formula; symmetry; theory; result; experiment
TaO2; P21/c; DFT (r2SCAN); "cell length a 5.689 Å; cell parameter along the b axis 4.850 Å; c lattice constant 5.689 Å; density ρ 10.11 g/cc; nearest-neighbor distance averaged over all atoms 1.970 Å; lattice angle β of the conventional cell 117.0 deg"; TaO2 (phase not stated): density = 10 g/cm³ (tetragonal)
MgIn4Sb4S; R3m; DFT (r2SCAN); atomic volume 33.0 A^3/atom; -